First-principles data

With r2SCAN+D4, we obtain for LaAsS [P21/m] a V/N of 24 A^3/atom.
Calculations on SnSrSe2 [No. 6] with r2SCAN+rVV10 yield a V/N of 28 A^3/atom.
With r2SCAN+rVV10, we obtain for InI3 [No. 148] a V/N of 39 A^3/atom.
With r2SCAN+rVV10, we obtain for SnI2 [No. 131] a V/N of 42 A^3/atom.